Al4GeO2(AsO4)4 [P1] was studied in DFT (r2SCAN), where its average volume per atom equals 14 Å³/atom.
Tb2W2C3 [C2/m] was studied in DFT (r2SCAN), where its formation enthalpy equals -0.4 eV atom⁻¹.
Experimentally, SiS2 (Ibam) has a density of 2 g/cm³ and a cohesive energy of 4.21 eV per atom (heats of formation). silicon disulfide [I212121] was studied in DFT (r2SCAN), where its calculated density equals 2.37 g/cc, its signed distance to the hull of all other phases (positive above) equals 62 meV atom⁻¹ and its cohesive energy E_c equals 4.22 eV atom⁻¹.
KTh2PaAs4 [R-3m] was studied in DFT (r2SCAN), where its theoretical band gap E_g equals 0.0 eV.